First-principles data

* antiperovskite InNTi3: PBEsol shear modulus (VRH average) 33.88 GPa, Hill-averaged Young's modulus 95.21 GPa, second-order elastic constant C11 192.4 GPa, second-order elastic constant C12 154.1 GPa, second-order elastic constant C44 49.67 GPa, Poisson's ratio ν_H in the Hill approximation 0.405